Compound & System & Theory & Remark & log₁₀ of the Arrhenius prefactor for desorption of the gaseous reaction product, in s⁻¹, at 250 °C \\
\hline
a-SiO2 with an OH site density of 4.1 sites/nm² & reaction O-H* + Ru(EtCp)2 → O-Ru(EtCp)* + EtCpH (Ru(EtCp)2 = bis(ethylcyclopentadienyl)ruthenium) at a full inhibitor layer of 1,2,4-triazole (bound by triazole + OH* → C2H2N3* + H2O; 3.4 per nm²), less one molecule per cell,, 1.45 nm² cell, gas at 10 Pa & transition-state theory on r2SCAN+rVV10 & not checked against measurements; one patch of a glass that a learned potential made; the slab has a lower form; with estimated vibrations & 20.5 \\